Q: What does transition-state theory on rev-vdW-DF2//r²SCAN+rVV10 give for the reaction SiMe2(tBu)(NMe2) → C8H20NSi* + H* (by C-H scission, on the surface's metal atoms; SiMe2(tBu)(NMe2) = (tert-butyl)(dimethylamino)dimethylsilane) on clean TiN(100) (1.16 nm² cell, gas at 10 Pa) (remark: this method missed its lab check on sticking probabilities; assumes that the H is carried off; with estimated vibrations)?
A: The log10 of the net rate per site in s⁻¹ at 150 °C, ignoring competing reactions is -13.2, the log10 of the net rate per site in s⁻¹ at 250 °C, ignoring competing reactions is -11.3, the log10 of the net rate per site in s⁻¹ at 350 °C, ignoring competing reactions is -9.9 and the log10 of the net rate per site in s⁻¹ at 450 °C, ignoring competing reactions is -8.9.

Q: What does transition-state theory on HSE06-D3(BJ)//r²SCAN+rVV10 give for the reaction Ru(dmbd)(CO)3 → Ru(dmbd)(CO)2* + CO (Ru(dmbd)(CO)3 = tricarbonyl(2,3-dimethylbutadiene)ruthenium) at a full inhibitor layer of butylphosphonic acid (bound by BuPO3H2 + OH* → PC4H10O3* + H2O; 3.4 per nm²) on amorphous SiO2 with 4.1 OH per nm² (1.45 nm² cell, gas at 10 Pa) (remark: not checked against measurements; from a constrained structure, not a true saddle; one patch of a glass that a learned potential made; the final products' energy is unknown; the slab has a lower form; with estimated vibrations)?
A: The log10 of the net rate per site in s⁻¹ at 150 °C, ignoring competing reactions is -60.4, the log10 of the net rate per site in s⁻¹ at 250 °C, ignoring competing reactions is -49.0 and the log10 of the net rate per site in s⁻¹ at 350 °C, ignoring competing reactions is -41.3.

Q: What does transition-state theory on r²SCAN+rVV10 give for the reaction HfCl4 → HfCl3* + Cl* at a full inhibitor layer of 1,3-dimethylimidazol-2-ylidene (bound by IMe → C5H7N2* + ½ H2; 3.4 per nm²), less one molecule per cell, on bare Cu(111) slab (1.48 nm² cell, gas at 10 Pa) (remark: not checked against measurements; the inhibitors move aside, over an unknown barrier; the product can fall back, so it assumes a further step that takes 1 s; with estimated vibrations)?
A: The log10 of the net rate per site in s⁻¹ at 150 °C, ignoring competing reactions is 0.9, the log10 of the net rate per site in s⁻¹ at 250 °C, ignoring competing reactions is 0.3 and the log10 of the net rate per site in s⁻¹ at 350 °C, ignoring competing reactions is -1.6.

Task: estimate the transition-state theory on optB88-vdW//r²SCAN+rVV10 result for the reaction C3H9OSi* + H2 → C3H10OSi + H* at a full inhibitor layer of (dimethylamino)trimethylsilane (bound by SiMe3(NMe2) + H* → SiC3H9* + C2H7N; 3.4 per nm²) on amorphous TiO2 with 4.1 OH per nm² (1.46 nm² cell, gas at 10 Pa) (remark: r2SCAN+rVV10 missed its lab check on layers' densities and losses; one patch of a glass that a learned potential made).
Answer: log10 of the net rate per site in s⁻¹ at 150 °C, ignoring competing reactions -20.7, log10 of the net rate per site in s⁻¹ at 250 °C, ignoring competing reactions -15.3, log10 of the net rate per site in s⁻¹ at 350 °C, ignoring competing reactions -11.9 and log10 of the net rate per site in s⁻¹ at 450 °C, ignoring competing reactions -9.7